First-principles data

| formula | system | functional | surface energy per unit area [J/m2] |
|---|---|---|---|
| orthorhombic perovskite LaScO₃(001) | 11.3 Å slab | MACE-MPA-0+D3(BJ) (machine-learned potential) | 1.48 |